With DFT-LDA, we obtain for Fe3Si (Fm-3m) a total magnetic moment per atom of 1.18 μ_B/atom. Experimentally, it has a saturation moment per atom of 1.27 μB (D0_3, 6.5 K, bulk, prepared at 800 C).

With mBEEF, we obtain for CrMgTeO6 (P312) a total magnetic moment per atom of 0.22 μ_B/atom.

With DFT-LDA, we obtain for LiRuBi2O6 (R3) (remark: not the ground state) a total magnetic moment per atom of 0.12 μ_B/atom.

Calculations on ZnNi4Yb (F-43m) with BEEF-vdW (remark: doubtful; 4f moments left out) yield a total magnetic moment per atom of 0.09 μ_B/atom.